Computed values

We ran HLE17 on NaInCr2O8 in C2/m and found that its calculated lowest direct bandgap is 2.370 eV.
We ran LDA on hanawaltite (Hg7O3Cl2) (+2% biaxial strain in the (001) plane, other dimensions held) (remark: doubtful: it relaxed to a cell whose proportions differ from the given one's by over 8%) and found that its calculated lowest direct bandgap is 0.810 eV.
When the indium gallium aluminum phosphide In2Ga4AlP7 in R3m (at 3 GPa) is calculated with r²SCAN, the calculated lowest direct bandgap is 1.631 eV.
When InHF2 in P63/mmc is calculated with HSE06, the calculated lowest direct bandgap is 4.370 eV, the hole conductivity effective mass (directional harmonic mean) is 2.165 m0, the Hill-averaged shear modulus GH is 3.22 GPa, the VRH Young's modulus is 9.17 GPa, the elastic stiffness c11 is 24.78 GPa and the elastic stiffness c12 is 17.17 GPa.
When BaSrAl4S8 in C222 (+2% biaxial strain in the (100) plane) is calculated with r²SCAN, the calculated lowest direct bandgap is 4.262 eV.
When the ruthenium iron phosphide RuFeP4 in P2/m (-1% biaxial strain in the (001) plane) is calculated with r²SCAN, the calculated lowest direct bandgap is 0.878 eV.
When In4Al2P5As in P3m1 (+1.6% biaxial strain in the (0001) plane) is calculated with HSE06, the calculated lowest direct bandgap is 1.530 eV, the hole conductivity effective mass (directional harmonic mean) is 0.268 m0, the elastic strain energy is 5.897 meV/atom and the average in-plane stress (σxx + σyy)/2 (tensile > 0) is 2.397 GPa.
We ran HSE06 on Ge4SeTe3 in Pm and found that its calculated lowest direct bandgap is 0.659 eV.